Calculated properties

r2SCAN meta-GGA run on InSbS4 (Imma), (101)-oriented surface, terminated by half a plane of Sb, with 3 S beneath finished: out-of-plane displacement of outer antimony atoms (positive away from the slab centre) = -0.11 Å
r2SCAN meta-GGA run on cubic perovskite SrFeO3 (Pm-3m), (110) surface, ending in half a plane of O over SrFeO finished: out-of-plane displacement of outer oxygen atoms (positive away from the slab centre) = -0.26 Å
r2SCAN+rVV10 run on Tl2Sn2S3 (C2/c), (100) surface, ending in S over TlSn finished: out-of-plane displacement of outer sulfur atoms (positive away from the slab centre) = 0.10 Å
r2SCAN meta-GGA run on Mg6SeS5 (C2/m), (10-1)-oriented surface, Mg6SeS5-terminated, with Mg6SeS5 beneath finished: out-of-plane displacement of outer magnesium atoms (positive away from the slab centre) = -0.12 Å, out-of-plane displacement of outer sulfur atoms (positive away from the slab centre) = 0.05 Å, out-of-plane displacement of outer selenium atoms (positive away from the slab centre) = 0.21 Å
r2SCAN meta-GGA run on LaCuOS (P4/nmm), (102)-oriented surface, CuO-terminated, with LaS beneath finished: out-of-plane displacement of outer copper atoms (positive away from the slab centre) = -0.53 Å, out-of-plane displacement of outer oxygen atoms (positive away from the slab centre) = 0.06 Å
r2SCAN meta-GGA run on manganese boride (MnB4) (Pnnm), (101)-oriented surface, B-terminated, with B and Mn beneath finished: out-of-plane displacement of outer boron atoms (positive away from the slab centre) = -0.09 Å
r2SCAN meta-GGA run on MnFeGa intermetallic (Pnma), (101)-oriented surface, Ga-terminated, with Mn beneath finished: out-of-plane displacement of outer gallium atoms (positive away from the slab centre) = -0.05 Å
r2SCAN+rVV10 run on ordered Mg0.2Cd0.8Te (I-4m2), (100)-oriented surface, MgCd4Te5-terminated, with MgCd4Te5 beneath finished: out-of-plane displacement of outer tellurium atoms (positive away from the slab centre) = 0.22 Å, out-of-plane displacement of outer cadmium atoms (positive away from the slab centre) = -0.60 Å, out-of-plane displacement of outer magnesium atoms (positive away from the slab centre) = -0.54 Å